Simulation summary

formula; space group; case; functional; volume [Å³/atom]
ZrTiC; C2/m; -; r2SCAN; 15.2
monoclinic PbSn₂Ta₉; C2/m; biaxially strained by -2.4% in the (100) plane; PBEsol; 18.2